Compound; Space group; System; Functional; Remark; Result
LaBiO4; P21/c; element: O, face: (1 0 0); r2SCAN; -; E_f(V_O) at the surface 1.23 eV
Hf₂Y₃Ge₃; #193; -; r2SCAN; -; average vacancy-set energy 2.29 eV
In5Zr8N11; P-3m1; -; r2SCAN; -; "density 6.53 g/cm^3; energy above the lowest-energy combination of other phases 62 meV per atom; energy of cohesion 5.94 eV/atom; Fermi-level density of states 0.18 per eV per atom"
ZrPbBa₂O₆(02-21); #148; -; r2SCAN; -; E_surf 1.2 J/m^2
sodium magnesium phosphate (NaMgPO₄); #62; -; HSE06; -; calculated smallest direct band-gap energy Eg,dir 7.17 eV
Sn₈Ti₁₃N₇; #166; -; r2SCAN; -; enthalpy of formation -1.1 eV/atom
lithium iridate (Li₂IrO₃); #15; -; r2SCAN; -; mean atomic volume 9 A^3/atom
TiAl12; Cmmm; -; r2SCAN; -; "elastic shear modulus 53 GPa; Young's modulus E 135 GPa"
chalcopyrite BeGeAs₂; -; -; DD-RSH-CAM with spin-orbit coupling; -; calculated E_gap 1.2 eV
Gd₂NH₃; #122; -; r2SCAN; the magnetic order is undecided; "max. atomic moment 6.85 Bohr magnetons; net magnetization 2.03 T; energy by which FM order is favored over the best competing order 0.0 meV per magnetic atom"
AlMgNaB₂₆C₆N₂₀(0001); #143; -; r2SCAN; -; E_surf 0.1 J/m^2
CoGa2O4; Imma; -; HSE06; -; "max. atomic moment 2.60 Bohr magnetons; net magnetization 0.00 T; energy by which FM order is favored over the best competing order -6 meV per magnetic atom"